Relaxed structures from a DFT study of Ge on Al's site at the perfect basal screw dislocation in AlN (P63mc)

They can include metastable forms and reference structures, such as a clean host or a free molecule. Learned potentials proposed many of the starting structures, and made any amorphous part.

The defect in the dipole's cell (Al287GeN288, net moment 1 μB), relaxed in r2SCAN:
576
Lattice="16.2484 -14.9327 1.5532 16.1962 14.9327 -1.5536 0 0 12.4276" pbc="T T T"
N 22.746 7.207 -0.675
Al 10.135 7.758 -0.595
Al 20.936 7.769 -0.495
N 20.94 9.669 -0.465
N 20.953 4.837 -0.446
Al 11.945 5.28 -0.383
N 11.932 7.175 -0.437
N 17.33 7.185 -0.373
Al 15.533 7.768 -0.361
N 15.536 9.663 -0.363
Al 11.937 10.239 -0.45
Al 17.328 10.259 -0.36
N 15.542 4.689 -0.278
Al 17.333 5.29 -0.293
N 17.326 12.153 -0.291
Al 15.533 12.739 -0.266
N 11.928 2.189 -0.158
N 17.306 2.195 -0.104
Al 15.523 2.79 -0.122
Ge 20.998 2.876 -0.125
N 15.556 -0.301 0.129
Al 17.342 0.293 0.117
N 20.95 -0.306 0.223
Al 11.96 0.288 0.164
N 3.775 2.2 0.182
Al 29.063 2.789 0.175
N 17.348 -2.798 0.293
Al 15.559 -2.199 0.273
Al 22.723 0.279 0.279
N 25.407 2.182 0.317
N 11.965 -2.799 0.361
Al 20.959 -2.212 0.402
N 10.201 -0.308 0.354
Al 10.179 -2.193 0.503
Al 7.444 2.788 0.519
N 10.165 -5.269 0.62
Al 22.761 -4.684 0.633
N 22.749 -2.786 0.608
N 7.441 4.683 0.583
Al 25.453 5.271 0.591
N 26.389 -5.279 0.936
Al 6.538 -4.671 0.923
N 23.659 4.686 0.936
N 9.217 7.167 0.943
Al 23.651 7.776 0.864
N 6.525 -2.772 0.956
Al 23.655 2.791 1.001
Al 9.227 5.269 0.956
Al 26.401 -2.202 1.055
N 20.023 7.194 1.081
Al 12.839 7.763 1.124
N 12.842 9.654 1.111
Al 20.029 10.253 1.106
N 28.188 -2.802 1.197
Al 4.734 -2.199 1.167
N 26.423 -0.316 1.203
N 9.179 2.186 1.24
N 12.849 4.685 1.198
Al 20.026 5.302 1.165
N 14.634 7.176 1.193
Al 18.229 7.776 1.173
N 18.232 9.669 1.184
Al 14.634 10.248 1.192
Al 6.483 0.324 1.301
N 18.237 4.687 1.263
Al 14.64 5.28 1.26
N 14.635 12.143 1.271
Al 18.229 12.739 1.27
N 4.721 -0.302 1.37
N 31.781 -0.296 1.433
Al 28.181 0.286 1.394
N 14.62 2.193 1.449
Al 12.836 2.79 1.383
Al 1.121 0.3 1.458
N 19.846 2.071 1.54
Al 18.163 2.784 1.452
N 14.654 -12.739 1.667
Al 18.243 -12.136 1.696
N 12.872 -0.305 1.734
N 18.214 -0.347 1.695
Al 19.998 0.237 1.745
Al 14.651 0.291 1.665
N 28.151 2.188 1.714
N 18.258 -10.238 1.84
Al 14.666 -9.655 1.85
N 14.66 -2.793 1.842
Al 18.239 -2.225 1.849
Al 4.684 2.805 1.778
N 12.874 -10.248 1.91
Al 20.05 -9.643 1.929
N 14.659 -7.76 1.916
Al 18.255 -7.166 1.934
N 18.257 -5.271 1.928
Al 14.66 -4.688 1.92
Al 12.868 -2.2 1.887
Al 9.224 0.273 1.9
N 6.437 2.175 1.938
Al 26.373 2.791 1.879
N 20.05 -7.75 2.021
Al 12.865 -7.17 1.985
N 12.867 -5.278 1.999
Al 20.054 -4.689 2.005
N 20.043 -2.792 1.953
N 23.726 -0.312 1.968
N 9.241 -2.776 2.1
N 26.376 4.68 2.1
Al 6.507 5.268 2.127
N 9.245 -7.761 2.162
Al 23.672 -7.175 2.24
N 23.68 -5.274 2.21
Al 9.253 -4.675 2.189
Al 23.682 -2.205 2.174
N 22.728 7.168 2.434
N 7.459 -5.258 2.454
Al 25.474 -4.687 2.473
Al 7.457 -2.188 2.498
Al 22.721 5.263 2.51
Al 10.134 7.758 2.513
N 25.465 -2.788 2.564
N 10.158 4.681 2.557
Al 20.935 7.769 2.617
N 20.941 9.667 2.642
N 3.824 -2.783 2.721
N 7.503 -0.294 2.708
N 22.651 2.156 2.698
N 20.924 4.695 2.717
Al 11.945 5.28 2.724
N 11.931 7.175 2.671
N 17.329 7.178 2.734
Al 15.534 7.766 2.746
N 15.537 9.661 2.744
Al 11.936 10.239 2.657
Al 17.33 10.255 2.747
Al 29.091 -2.201 2.778
Al 25.446 0.268 2.762
Al 10.152 2.795 2.782
N 15.538 4.688 2.829
Al 17.332 5.283 2.813
N 17.327 12.15 2.816
Al 15.534 12.738 2.841
N 29.097 -0.305 2.931
Al 20.888 2.785 2.88
N 2.027 -0.295 2.985
Al 3.809 0.309 2.972
Al 30.875 0.294 3.005
N 11.926 2.189 2.952
N 17.274 2.188 3.026
Al 15.507 2.79 2.995
N 17.344 -12.735 3.225
Al 15.556 -12.143 3.237
N 15.546 -0.305 3.241
Al 17.332 0.288 3.219
N 20.947 -0.332 3.328
Al 11.959 0.287 3.272
N 3.775 2.2 3.289
Al 29.061 2.79 3.281
N 15.565 -10.246 3.388
Al 17.356 -9.65 3.402
N 17.346 -2.798 3.416
Al 15.555 -2.201 3.383
Al 22.701 0.309 3.373
N 25.399 2.181 3.42
N 20.958 -10.23 3.483
Al 11.969 -9.654 3.49
N 11.956 -7.758 3.545
N 17.354 -7.755 3.479
Al 15.559 -7.17 3.471
N 15.559 -5.277 3.475
Al 17.353 -4.69 3.476
N 11.964 -2.8 3.468
Al 20.958 -2.219 3.514
N 10.2 -0.309 3.461
Al 20.961 -7.17 3.593
N 20.966 -5.272 3.576
Al 11.962 -4.692 3.56
Al 10.178 -2.194 3.61
Al 7.444 2.788 3.627
Al 10.161 -7.17 3.701
N 10.165 -5.272 3.727
Al 22.762 -4.684 3.741
N 22.751 -2.788 3.716
N 7.442 4.683 3.691
Al 25.446 5.271 3.698
N 22.755 -7.765 3.768
N 26.388 -5.277 4.043
Al 6.537 -4.669 4.032
Al 23.644 7.763 3.965
N 6.525 -2.772 4.064
Al 23.658 2.782 4.115
N 23.658 4.68 4.054
Al 9.227 5.269 4.063
N 9.217 7.168 4.051
Al 26.4 -2.2 4.161
N 20.025 7.183 4.186
Al 12.839 7.763 4.231
N 12.842 9.655 4.218
Al 20.028 10.254 4.213
N 28.187 -2.802 4.304
Al 4.734 -2.199 4.274
N 26.423 -0.314 4.308
N 9.179 2.186 4.348
N 12.849 4.686 4.305
Al 20.022 5.286 4.275
N 14.634 7.176 4.301
Al 18.231 7.769 4.279
N 18.233 9.665 4.29
Al 14.635 10.248 4.298
Al 6.483 0.324 4.408
N 18.231 4.69 4.373
Al 14.64 5.28 4.368
N 14.635 12.143 4.378
Al 18.229 12.739 4.377
N 4.722 -0.302 4.477
N 31.781 -0.297 4.539
Al 28.181 0.286 4.5
N 19.995 2.195 4.512
Al 12.833 2.791 4.494
Al 18.214 2.787 4.53
Al 1.122 0.3 4.564
N 14.615 2.192 4.565
N 14.653 -12.739 4.773
Al 18.243 -12.136 4.803
N 12.87 -0.306 4.843
N 18.247 -0.302 4.798
Al 14.648 0.292 4.775
Al 20.03 0.306 4.818
N 28.149 2.188 4.819
N 18.258 -10.238 4.947
Al 4.683 2.806 4.885
N 12.874 -10.248 5.016
Al 14.665 -9.655 4.956
Al 20.05 -9.643 5.037
N 14.659 -7.759 5.024
Al 18.255 -7.167 5.043
N 18.258 -5.273 5.037
Al 14.66 -4.687 5.028
N 14.658 -2.792 4.953
Al 12.867 -2.201 4.995
Al 18.253 -2.2 4.955
Al 9.224 0.273 5.007
N 6.437 2.175 5.045
Al 26.373 2.795 4.982
N 20.051 -7.75 5.129
Al 12.864 -7.17 5.091
N 12.867 -5.278 5.107
Al 20.054 -4.688 5.114
N 20.044 -2.793 5.065
N 23.726 -0.303 5.074
N 9.24 -2.779 5.207
N 26.377 4.683 5.204
Al 6.507 5.268 5.233
N 9.242 -7.762 5.268
Al 23.672 -7.174 5.348
N 23.679 -5.272 5.319
Al 9.25 -4.679 5.295
Al 23.681 -2.196 5.28
N 22.73 7.172 5.543
N 7.456 -5.267 5.557
Al 25.473 -4.685 5.58
Al 7.457 -2.188 5.605
Al 22.73 5.272 5.622
Al 10.134 7.76 5.619
N 25.464 -2.785 5.671
N 10.158 4.681 5.664
Al 20.936 7.769 5.72
N 20.941 9.667 5.747
N 3.823 -2.783 5.827
N 7.504 -0.294 5.815
N 22.661 2.173 5.814
N 20.935 4.706 5.83
Al 11.945 5.28 5.832
N 11.931 7.175 5.778
N 17.33 7.179 5.841
Al 11.936 10.24 5.764
Al 29.091 -2.201 5.885
Al 25.447 0.27 5.867
Al 10.153 2.795 5.891
N 15.541 4.687 5.936
Al 17.331 5.283 5.919
Al 15.535 7.766 5.852
N 15.537 9.661 5.851
Al 17.33 10.254 5.852
N 17.327 12.15 5.922
Al 15.534 12.738 5.947
N 29.098 -0.305 6.037
Al 20.909 2.807 6.002
N 2.027 -0.295 6.092
Al 3.809 0.31 6.079
Al 30.876 0.294 6.111
N 11.926 2.189 6.062
N 17.318 2.196 6.117
Al 15.53 2.789 6.094
N 17.344 -12.735 6.332
Al 15.556 -12.143 6.343
N 15.559 -0.298 6.345
Al 17.345 0.298 6.325
N 20.946 -0.303 6.423
Al 11.959 0.287 6.38
N 3.775 2.2 6.396
Al 29.064 2.791 6.385
N 15.566 -10.245 6.494
Al 17.357 -9.649 6.509
N 17.353 -2.785 6.518
Al 15.56 -2.196 6.488
Al 22.708 0.323 6.481
N 25.406 2.185 6.525
N 20.958 -10.23 6.59
Al 11.969 -9.652 6.596
N 17.355 -7.754 6.587
Al 15.56 -7.167 6.577
N 15.562 -5.272 6.582
Al 17.357 -4.68 6.581
N 11.964 -2.799 6.576
Al 20.958 -2.201 6.614
N 10.2 -0.309 6.569
N 11.956 -7.756 6.651
Al 20.961 -7.168 6.701
N 20.967 -5.27 6.684
Al 11.962 -4.69 6.667
Al 10.178 -2.194 6.717
Al 7.443 2.788 6.733
Al 10.16 -7.168 6.805
N 10.165 -5.271 6.832
Al 22.761 -4.677 6.847
N 22.749 -2.778 6.822
N 7.442 4.683 6.797
Al 25.453 5.277 6.804
N 22.755 -7.765 6.875
N 26.388 -5.276 7.149
Al 6.538 -4.671 7.135
Al 23.648 7.77 7.07
N 6.525 -2.772 7.169
Al 23.671 2.796 7.221
N 23.667 4.692 7.164
Al 9.227 5.27 7.17
N 9.217 7.168 7.157
Al 26.4 -2.199 7.268
N 20.026 7.192 7.291
Al 12.839 7.763 7.338
N 12.842 9.655 7.324
Al 20.028 10.258 7.317
N 28.187 -2.801 7.411
Al 4.734 -2.198 7.38
N 26.425 -0.313 7.413
N 12.851 4.685 7.412
Al 20.025 5.299 7.376
N 14.634 7.175 7.407
Al 18.23 7.773 7.385
N 18.233 9.668 7.397
Al 14.634 10.249 7.404
Al 6.483 0.325 7.515
N 9.178 2.186 7.455
N 18.235 4.699 7.482
Al 14.642 5.279 7.474
N 14.635 12.144 7.484
Al 18.228 12.741 7.482
N 4.722 -0.301 7.583
N 31.782 -0.297 7.646
Al 28.184 0.286 7.605
N 20.002 2.204 7.616
Al 12.844 2.79 7.599
Al 18.222 2.8 7.641
Al 1.121 0.301 7.671
N 14.633 2.194 7.668
N 14.654 -12.739 7.879
Al 18.243 -12.136 7.91
N 12.877 -0.303 7.949
N 18.254 -0.294 7.907
Al 14.656 0.294 7.88
Al 20.036 0.312 7.926
N 28.156 2.188 7.924
Al 4.683 2.806 7.992
N 12.875 -10.246 8.121
N 18.258 -10.238 8.054
Al 14.666 -9.653 8.062
Al 20.049 -9.642 8.143
N 14.659 -7.757 8.129
Al 18.256 -7.163 8.149
N 18.26 -5.267 8.142
Al 14.662 -4.683 8.134
N 14.662 -2.788 8.058
Al 12.87 -2.199 8.101
Al 18.257 -2.193 8.062
Al 9.224 0.273 8.114
Al 26.384 2.797 8.083
N 20.05 -7.75 8.236
Al 12.865 -7.168 8.197
N 12.869 -5.276 8.213
Al 20.056 -4.679 8.22
N 20.049 -2.78 8.17
N 23.726 -0.296 8.187
N 6.437 2.176 8.152
N 9.24 -2.777 8.314
N 26.384 4.685 8.309
Al 6.507 5.269 8.34
N 9.245 -7.756 8.374
N 23.679 -5.271 8.424
Al 9.252 -4.676 8.401
Al 23.68 -2.19 8.388
Al 23.671 -7.173 8.454
N 22.732 7.185 8.649
N 7.458 -5.261 8.663
Al 25.473 -4.683 8.687
Al 7.458 -2.186 8.711
Al 22.736 5.287 8.725
Al 10.135 7.759 8.725
N 25.463 -2.783 8.778
N 10.159 4.681 8.77
Al 20.938 7.787 8.82
N 3.823 -2.78 8.933
N 7.504 -0.292 8.921
N 22.672 2.187 8.903
N 20.939 4.72 8.926
Al 11.946 5.28 8.938
N 11.932 7.175 8.884
N 17.327 7.184 8.948
N 20.943 9.679 8.852
Al 11.936 10.24 8.87
Al 29.091 -2.2 8.991
Al 25.453 0.27 8.972
Al 10.154 2.795 8.995
N 15.543 4.687 9.044
Al 17.329 5.289 9.026
Al 15.532 7.769 8.958
N 15.536 9.663 8.957
Al 17.328 10.259 8.958
N 17.326 12.153 9.028
N 29.098 -0.304 9.144
Al 20.93 2.828 9.101
Al 15.533 12.739 9.054
N 2.027 -0.294 9.198
Al 3.809 0.31 9.186
Al 30.876 0.294 9.218
N 11.929 2.189 9.164
N 17.339 2.202 9.231
Al 15.539 2.789 9.203
N 17.344 -12.735 9.439
Al 17.352 0.302 9.437
Al 15.556 -12.142 9.45
N 15.566 -0.295 9.453
N 20.949 -0.283 9.539
Al 11.96 0.288 9.486
N 3.775 2.2 9.502
Al 29.064 2.791 9.494
N 15.565 -10.245 9.6
Al 17.357 -9.649 9.614
N 17.356 -2.78 9.624
Al 15.562 -2.194 9.595
Al 22.718 0.336 9.601
N 25.423 2.186 9.623
N 20.958 -10.229 9.696
Al 11.974 -9.649 9.702
N 17.355 -7.754 9.692
Al 15.561 -7.166 9.684
N 15.564 -5.271 9.688
Al 17.358 -4.678 9.687
N 11.965 -2.797 9.681
Al 20.96 -2.192 9.723
N 10.201 -0.308 9.675
N 11.958 -7.754 9.757
Al 20.961 -7.168 9.806
N 20.966 -5.271 9.789
Al 11.964 -4.689 9.773
Al 10.179 -2.193 9.823
Al 7.444 2.788 9.839
Al 10.164 -7.164 9.911
N 10.166 -5.267 9.939
N 22.746 -2.781 9.926
N 7.442 4.683 9.904
Al 25.462 5.282 9.907
N 22.755 -7.765 9.981
Al 22.759 -4.679 9.951
Al 6.54 -4.663 10.24
Al 23.654 7.784 10.173
N 26.389 -5.277 10.254
N 6.526 -2.767 10.275
Al 23.705 2.805 10.292
N 23.677 4.7 10.261
Al 9.227 5.27 10.276
N 9.217 7.169 10.264
Al 26.401 -2.199 10.375
Al 20.015 5.34 10.448
N 20.018 7.222 10.384
Al 12.839 7.763 10.444
N 12.842 9.655 10.431
Al 20.028 10.255 10.427
N 28.188 -2.801 10.517
Al 4.734 -2.198 10.487
N 26.426 -0.312 10.521
N 12.851 4.686 10.519
N 14.634 7.176 10.514
Al 18.223 7.786 10.49
N 18.229 9.677 10.504
Al 14.634 10.249 10.512
Al 6.483 0.324 10.622
N 9.179 2.186 10.56
N 18.24 4.707 10.587
Al 14.641 5.28 10.581
N 14.635 12.144 10.592
Al 18.228 12.74 10.59
N 4.721 -0.301 10.691
Al 28.184 0.287 10.713
Al 12.84 2.791 10.703
N 31.781 -0.296 10.753
Al 1.121 0.3 10.778
N 14.627 2.194 10.768
N 20.041 2.237 10.762
Al 18.225 2.812 10.767
N 14.655 -12.738 10.987
Al 18.243 -12.136 11.016
N 18.263 -0.287 11.018
Al 14.654 0.294 10.986
N 28.155 2.188 11.034
N 12.875 -0.303 11.054
Al 20.048 0.315 11.059
Al 4.684 2.805 11.099
N 12.875 -10.247 11.229
N 18.258 -10.238 11.16
Al 14.667 -9.654 11.169
Al 20.05 -9.643 11.25
N 14.659 -7.758 11.235
N 18.261 -5.272 11.246
Al 14.661 -4.685 11.24
N 14.66 -2.79 11.162
Al 12.869 -2.199 11.207
Al 18.258 -2.193 11.171
Al 9.224 0.273 11.221
Al 26.381 2.793 11.201
N 20.051 -7.751 11.342
Al 12.865 -7.168 11.305
Al 18.256 -7.166 11.254
N 12.868 -5.276 11.319
Al 20.055 -4.683 11.324
N 20.049 -2.785 11.273
N 23.737 -0.327 11.294
N 6.438 2.176 11.259
N 9.242 -2.774 11.421
N 26.381 4.683 11.418
Al 6.507 5.268 11.447
N 9.249 -7.752 11.48
N 23.679 -5.271 11.529
Al 9.254 -4.673 11.509
Al 23.686 -2.212 11.492
Al 23.671 -7.174 11.56
N 7.46 -5.252 11.768
Al 25.476 -4.689 11.794
Al 7.458 -2.187 11.819
Al 22.763 5.322 11.816
N 25.469 -2.792 11.885
N 22.746 2.131 11.931
N 10.158 4.681 11.877
N 3.824 -2.782 12.041
N 7.504 -0.293 12.029
Al 29.091 -2.201 12.099
Al 25.451 0.266 12.082
Al 10.153 2.795 12.102
N 2.027 -0.295 12.305
N 29.097 -0.305 12.252
Al 3.809 0.309 12.293
Al 30.875 0.294 12.325
N 17.344 -12.735 12.546
Al 15.556 -12.143 12.558
N 15.565 -10.245 12.708
Al 17.357 -9.65 12.722
N 20.958 -10.23 12.803
Al 11.973 -9.652 12.81
N 17.355 -7.755 12.799
Al 15.559 -7.17 12.791
N 15.56 -5.277 12.794
Al 17.354 -4.689 12.789
N 11.957 -7.756 12.865
Al 20.961 -7.17 12.913
N 20.966 -5.272 12.895
Al 11.963 -4.69 12.88
Al 10.162 -7.166 13.022
N 22.755 -7.765 13.088
